formula & system & theory & remark & result \\
\hline
Zn-for-Ga/In substitution at the TiN(001)/In0.5Ga0.5As(001) heterointerface & 1.44×10¹⁴ per cm² & r2SCAN & an idealized interface; this method failed its lab check on Si and Ge & ΔE_seg (In0.5Ga0.5As bulk → interface) -0.33 eV \\
tetragonal BPO4(100)/zircon-type HfSiO4(101) & - & r2SCAN+rVV10 with HSE06 band edges & - & ΔE_v (BPO4 relative to HfSiO4) -4.87 eV; ΔE_c (BPO4 relative to HfSiO4) -2.52 eV \\
interface between AgMg(110) and ZrC(001) & - & r2SCAN+rVV10 & - & work of separation 1.72 J m⁻²; metal–substrate work of adhesion W_a (not exceeding 2σ_metal) 1.72 J m⁻²; contact angle 54 deg; interfacial distance 2.47 Å \\
I-42d CuAlSe2(101) on I-42d MgGeP2(101), fit 2 & - & r2SCAN+rVV10 & this method missed its lab check & ΔE_v (CuAlSe2 relative to MgGeP2) 0.35 eV; ΔE_c (CuAlSe2 relative to MgGeP2) 0.19 eV \\